First-principles data

At the r²SCAN level, the 193Ir Mössbauer spectrum of RuIr4Ga5 [P4/mmm] shows a site-averaged isomer shift δIS (rel. to Ir metal) of -1.23 mm/s.

According to r²SCAN, the 193Ir Mössbauer spectrum of Mn3FeIr12 [P4/mmm] has a site-averaged isomer shift δIS (rel. to Ir metal) of 0.43 mm/s.

At the r²SCAN level, the 193Ir nuclear gamma resonance (NGR) spectrum of Ir6MnMo [P4/mmm, no. 123] shows a site-averaged isomer shift δIS (rel. to Ir metal) of 0.49 mm/s.

According to r²SCAN, the 193Ir nuclear gamma resonance (NGR) spectrum of Ir8Rh [I4/mmm, no. 139] has a site-averaged isomer shift δIS (rel. to Ir metal) of 0.12 mm/s.

According to r²SCAN, the 193Ir Mössbauer spectrum of ZrIrSn [P-62c] has a site-averaged isomer shift δIS (rel. to Ir metal) of 0.47 mm/s.

According to r²SCAN, the 193Ir nuclear gamma resonance (NGR) spectrum of Ca2Ir3NiSi4 [P-4m2, no. 115] has a site-averaged isomer shift δIS (rel. to Ir metal) of 1.28 mm/s.

According to r²SCAN, the 193Ir Mössbauer spectrum of Sr2Ir3PdSi4 [P-4m2] has a site-averaged isomer shift δIS (rel. to Ir metal) of 0.98 mm/s.

At the r²SCAN level, the 193Ir nuclear gamma resonance (NGR) spectrum of Ge4Ir3PtY2 [P-4m2, no. 115] shows a site-averaged isomer shift δIS (rel. to Ir metal) of 0.25 mm/s.

At the r²SCAN level, the 193Ir Mössbauer spectrum of Y2ZrIr4Ga3 [P-4m2] shows a site-averaged isomer shift δIS (rel. to Ir metal) of 0.78 mm/s.

At the r²SCAN level, the 193Ir nuclear gamma resonance (NGR) spectrum of Ir5Sc4Zn [P4/mmm, no. 123] shows a site-averaged isomer shift δIS (rel. to Ir metal) of 0.64 mm/s.

At the r²SCAN level, the 193Ir Mössbauer spectrum of Y2MgIr5B2 [P4/mbm] shows a site-averaged isomer shift δIS (rel. to Ir metal) of -0.02 mm/s.

At the r²SCAN level, the 193Ir nuclear gamma resonance (NGR) spectrum of Ir5Ta3 [Cmmm, no. 65] shows a site-averaged isomer shift δIS (rel. to Ir metal) of 0.59 mm/s.